| Compound | Space group | Case | Theory | Remark | Result |
|---|---|---|---|---|---|
| Ru5Si4Ti | No. 123 | - | r²SCAN | without LO-TO splitting | highest-frequency Γ mode without LO–TO splitting 468 1/cm |
| Cu2O3Si | No. 36 | - | SevenNet-0 (machine-learned potential) | doubtful; without LO-TO splitting | highest-frequency Γ mode without LO–TO splitting 1092 1/cm |
| orthorhombic BeN2Si | - | under 5 GPa | PBEsol | without LO-TO splitting | highest-frequency Γ mode without LO–TO splitting 946 1/cm |
| BaV2PdO8 | P-3 | +2% biaxial strain in the (11-20) plane, other dimensions held | PBEsol | without LO-TO splitting | highest-frequency Γ mode without LO–TO splitting 925 1/cm |
| Zr6C3N2 | C2/m | - | PET-OMAD-S (machine-learned potential) | - | volume 14 A^3/atom |
| ordered In0.5Ga0.25Al0.25Sb | No. 160 | - | PBEsol | - | elastic tensor component C44 21.59 GPa; polycrystalline Poisson's ratio ν (Hill average) 0.284; empirically estimated Vickers hardness 3.564 GPa; polycrystalline longitudinal elastic wave velocity vl 3.832 km/s; transverse acoustic velocity vT in polycrystalline form 2.105 km/s; Debye temperature from elastic constants 220.8 K |
| S3Y2 | No. 15 | - | r²SCAN | - | mean S–neighbor distance (4 nearest neighbors) 2.743 Å |
| HgS | P63mc | on the lattice of HgSe | PBEsol | - | average nearest-neighbour interatomic distance 2.649 Å; average S-site bond length (4 nearest neighbors) 2.657 Å |